Simulation summary

formula; symmetry; system; theory; remark; result
Ba5Nb4O15; #164; -; r2SCANh; without LO-TO splitting; highest-frequency Γ mode without LO–TO splitting 866 1/cm
CaGe3Se4; #160; -; r2SCAN+rVV10; -; compression modulus 41 GPa
ordered In0.5Al0.5Sb; #115; -; r2SCAN+rVV10 with independent particles and HSE06's gap, where absorption reaches 1 per μm; -; photon energy at α = 1 × 10⁴ cm⁻¹ 1.36 eV
calcium-ferrite-type CaCo2O4; -; -; r2SCAN; -; "orientationally averaged coefficient of linear thermal expansion αL at 300 K from fully quasiharmonic r²SCAN calculations 7.3 ppm/°C; proportion of the positive part of the thermal expansion coefficient α at 300 K cancelled by phonons with Grüneisen parameter γ < 0, from the r2SCAN functional 0.00 %"
Sr3IrN3; #176; -; r2SCAN; -; calculated band gap 0.00 eV
C14 TiZn2; -; -; r2SCAN; -; "maximum on-site magnetic moment 1.09 Bohr magnetons; saturation magnetic polarisation Js 0.36 T; absolute value of the spin polarization at EF 5 %; FM stabilisation energy against the most favourable competing order 51 meV per magnetic atom"
scandium sesquiselenide; #70; -; r2SCAN; -; ΔEf -1.97 eV/atom
Ca2PbGe2; P4/mbm; (110) surface; r2SCAN; -; γ_surf 0.64 J m⁻²
(310) La5Sb4S surface; #87; -; r2SCAN+rVV10; -; electron work function 3.39 eV
SrZnGa; #194; -; r2SCAN; -; ΔEf -0.41 eV/atom
Na2CaBi2Nb4O15; Cmc21; -; r2SCAN; -; ΔEf -2.60 eV/atom
(023) Y4AsS2 surface; #63; -; r2SCAN; -; electron work function 3.18 eV
Ba3Ti2O7; #139; -; r2SCAN; -; ΔEf -3.34 eV/atom
orthorhombic Ag8SiS6; -; -; TASK; -; calculated TASK band gap indirectness (E_dir − Eg) 0.00 eV
K2NaMnO4; P21/m; -; r2SCAN+U; the magnetic order is undecided; magnetization M 0.25 Bohr magnetons per atom
YCuIn; P-62m; -; r2SCAN+rVV10; -; "volumetric mass density 7.17 g/cc; energy relative to competing phases -36 meV/atom; E_coh 4.22 eV/atom; electronic DOS g(EF) 0.37 per eV per atom"